First-principles data

Crystal  Space group  Theory  Result
beta-Zn2P2O7  C2/m  HSE06 hybrid DFT  electronic permittivity 2.92; lowest optical vibration at Γ 65 cm⁻¹; highest vibration at Γ, with the longitudinal shift 1237 cm⁻¹
K2W4O13  P6  r2SCAN meta-GGA  electronic permittivity 4.40; lowest optical vibration at Γ 36 cm⁻¹; highest vibration at Γ, with the longitudinal shift 991 cm⁻¹; mean frequency of the polar vibrations 105 cm⁻¹